Formula & Space group & Theory & Remark & Calculated optical absorption onset relative to E$_g$ [eV] & E$_{onset}$ (direct absorption, α = 10/μm) [eV] & Linear absorption coefficient (direct transitions, 589 nm) [per μm] & Limiting efficiency of a 0.5-micrometre-thick solar cell based on the direct absorption spectrum [%] \\
\hline
K2ErYTe4 & P2/m & r²SCAN+rVV10 shifted to the HSE06 gap & 4f levels left out & 0.99 & 2.99 & 0.00 & 3.6 \\
BaSrAm2O6 & P21/m & r²SCAN shifted to the HSE06 gap & - & 0.38 & 2.85 & 0.00 & 6.4 \\
RuCaO$_4$ & I4$_1$/amd & r²SCAN shifted to the HSE06 gap & - & 0.22 & 2.75 & 0.00 & 8.2 \\
Bi$_2$Ca$_6$AsP & P2$_1$/c & r²SCAN+rVV10 shifted to the HSE06 gap & - & 0.16 & 2.09 & 11 & 28.4 \\
UPaSrS$_6$ & P-31c & r²SCAN+rVV10 shifted to the HSE06 gap & - & 0.56 & 3.37 & 0.00 & 5.5 \\
SnBeAsP & Cc & r²SCAN shifted to the HSE06 gap & - & 0.73 & 2.58 & 0.75 & 12.2 \\
UPt$_3$Cs$_2$Se$_6$ & Fmmm & r²SCAN+rVV10 shifted to the HSE06 gap & - & 0.06 & 2.92 & 1.4 & 21.9 \\
AgCeCsSe$_3$ & P2$_1$/m & r²SCAN+rVV10 shifted to the HSE06 gap & - & 0.08 & 1.97 & 9.6 & 28.3 \\
CrLi$_6$Br$_8$ & I4/mmm & r²SCAN+U shifted to the HSE06 gap & - & 0.17 & 6.05 & 0.00 & 4.7 \\
MnAg$_2$TeO$_6$ & R3 & r²SCAN+U shifted to the HSE06 gap & - & 0.22 & 2.76 & 0.00 & 8.1 \\
MgSb2Se4 & C2/m & r²SCAN+rVV10 shifted to the HSE06 gap & - & 0.43 & 2.51 & 4.4 & 20.5 \\
MoVO$_5$ & Cm & r²SCAN+U shifted to the HSE06 gap & - & 0.11 & 2.53 & 0.00 & 12.5 \\
Ag$_2$BaTe$_2$ & P-3m1 & r²SCAN+rVV10 shifted to the HSE06 gap & - & 0.08 & 2.60 & 2.9 & 24.0 \\
Sn$_5$SrTe$_6$ & C2/m & r²SCAN+rVV10 shifted to the HSE06 gap & - & 0.25 & 1.10 & 97 & 19.1 \\
Np$_2$PdBaS$_4$ & Cmcm & r²SCAN shifted to the HSE06 gap & - & 0.28 & 2.06 & 13 & 18.7 \\
Rb$_{3}$LiCe$_{2}$Se$_{6}$ (rubidium lithium cerium selenide) & C2/m, no. 12 & r²SCAN+rVV10 shifted to the HSE06 gap & - & 0.14 & 2.24 & 0.17 & 18.3 \\
Ce(SO4)2·4H2O & Fddd & r²SCAN+rVV10 shifted to the HSE06 gap & - & 0.03 & 2.82 & 0.00 & 8.1 \\
C$_{11}$H$_{11}$N$_5$O$_7$ & P-1 & r²SCAN+rVV10 shifted to the HSE06 gap & - & 0.12 & 2.80 & 0.00 & 8.3 \\
AgTeO4 & Pca21 & r²SCAN shifted to the HSE06 gap & - & 0.26 & 1.95 & 35 & 20.6 \\
Ba3Si4As6 & P21/m & r²SCAN+rVV10 shifted to the HSE06 gap & - & 0.81 & 2.46 & 3.5 & 13.4 \\
FeCuBr$_4$ & I-4 & r²SCAN+U+rVV10 shifted to the HSE06 gap & - & 0.03 & 2.21 & 0.00 & 18.9 \\
Cr$_2$AgPmO$_8$ & I-4m2 & r²SCAN shifted to the HSE06 gap & 4f levels left out & 0.44 & 3.27 & 0.00 & 3.8 \\
PaIn$_2$KCl$_8$ & P2/m & r²SCAN+rVV10 shifted to the HSE06 gap & - & 0.25 & 2.21 & 1.9 & 17.8 \\
Bi4MnS7 & C2/m & r²SCAN+rVV10 shifted to the HSE06 gap & - & 0.58 & 2.52 & 1.0 & 15.4 \\